PET-OMat-S (machine-learned potential) gives cubic Ag₃V (Pm3̄m) a heat of formation of 0.34 eV per atom. r²SCAN predicts that hexagonal Al₃CoY₃Zn₂ (P6̄2m) has a heat of formation of -0.50 eV per atom. SevenNet-l3i5 (machine-learned potential) predicts that orthorhombic CuMoRuW (Pmm2) has a heat of formation of 0.19 eV per atom. mBEEF predicts that monoclinic Ca₂FeP₂Ru₃Si₂ (Cm) (remark: doubtful: it includes the strain energy of another functional's geometry) has a heat of formation of -0.75 eV per atom. HSE gives orthorhombic Ag₃Co₂Ru₃ (Amm2) (remark: doubtful: it includes the strain energy of another functional's geometry) a heat of formation of 0.40 eV per atom. r2SCAN+D3(BJ) gives rhombohedral BaIPb (R3̄m) a heat of formation of -1.44 eV per atom. MACE-MPA-0 (machine-learned potential) predicts that hexagonal AlAsC₂Hf₄ (P6̄m2) has a heat of formation of -0.86 eV per atom. BEEF-vdW predicts that NbNiNO (P4/nmm) has a heat of formation of -0.68 eV per atom. MS2 gives trigonal Se₈Sn₃W (P3m1) (remark: doubtful: it includes the strain energy of another functional's geometry) a heat of formation of -0.30 eV per atom. r2SCAN+rVV10 gives monoclinic C₆H₄Br₂O₂S (Pc) (remark: doubtful: it includes the strain energy of another functional's geometry) a heat of formation of -0.18 eV per atom. optB88-vdW gives rhombohedral Al₄CuIr₂ (R3̄m) (remark: doubtful: it includes the strain energy of another functional's geometry) a heat of formation of -0.76 eV per atom. r²SCAN predicts that tetragonal MnPd₄Sc₅ (P4/mmm) has a heat of formation of -0.75 eV per atom. Measurements on O2Ti (P42/mnm) find a formation enthalpy of -912 kJ/mol (rutile, 298 K). GGA-PBEsol predicts that rutile O₂Ti (P4₂/mnm) has a heat of formation of -3.09 eV per atom. SOGGA11 predicts that tetragonal MoNb₅Sn₂ (P4̄m2) has a heat of formation of -0.23 eV per atom. GGA-PBEsol predicts that cubic GePd₂Si₃ (Pn3̄m) has a heat of formation of -0.26 eV per atom. HSE predicts that monoclinic Co₇Fe₂Pt₃ (C2/m) has a heat of formation of -0.46 eV per atom. GGA-PBEsol predicts that orthorhombic Al₂B₂Ru₃ (Cmmm) has a heat of formation of -0.48 eV per atom. PET-OMat-S (machine-learned potential) gives MgFePd6 (Cmcm) a heat of formation of -0.29 eV per atom. r²SCAN gives hexagonal CoHf₆Se₂ (P6̄2m) a heat of formation of -0.64 eV per atom. vdW-DF2 gives orthorhombic Ag₂Cl₄Zn (Ama2) (remark: doubtful: it includes the strain energy of another functional's geometry) a heat of formation of -0.93 eV per atom. HSE gives hexagonal U₂Zr (P6/mmm) a heat of formation of 0.13 eV per atom. r²SCAN predicts that monoclinic S₄SeSr₅ (C2/m) has a heat of formation of -2.45 eV per atom. rev-vdW-DF2 gives GeSc2Te4 (I-4m2) a heat of formation of -0.83 eV per atom. WC gives orthorhombic BaCaO₆Zr₂ (Amm2) a heat of formation of -3.45 eV per atom.